compound  space group  case  functional  remark  result
monoclinic ZrO2  -  Ca–Mg complex (Ca_Zr–Mg_Zr)  hybrid DFT (HSE06)  the host may rearrange around Ca_Zr–Mg_Zr(0); the host may rearrange around Ca_Zr(0); the host may rearrange around Mg_Zr(+2)  E_b (positive if bound) for Fermi level at the host's own trapped hole's level 0.31 eV
m-HfO2  -  Mg–Sr complex (Mg_Hf–Sr_Hf)  hybrid DFT (HSE06)  the host may rearrange around Mg_Hf–Sr_Hf(-2)  E_b (positive if bound) for Mg_Hf^0 + Sr_Hf^2- → (Mg_Hf-Sr_Hf)^2- 1.33 eV
alpha-quartz SiO2  P3221  Mg on Si's site next to interstitial F  hybrid DFT (HSE06)  Mg_Si–F_i(0) can rearrange into a lower defect; Mg_Si–F_i can rearrange into a lower defect; the host may rearrange around Mg_Si(0); F_i can rearrange into a lower defect  E_b (positive if bound) for Mg_Si^0 + F_i^0 → (Mg_Si-F_i)^0 1.47 eV
alpha-Al2O3  R-3c, rhombohedral  Ga–Ti complex (Ga_Al–Ti_Al)  hybrid DFT (HSE06)  -  E_b (positive if bound) for Ga_Al^0 + Ti_Al^+ → (Ga_Al-Ti_Al)^+ 0.05 eV; E_b (positive if bound) for Ga_Al^0 + Ti_Al^0 → (Ga_Al-Ti_Al)^0 0.04 eV; E_b (positive if bound) for Ga_Al^0 + Ti_Al^- → (Ga_Al-Ti_Al)^- 0.03 eV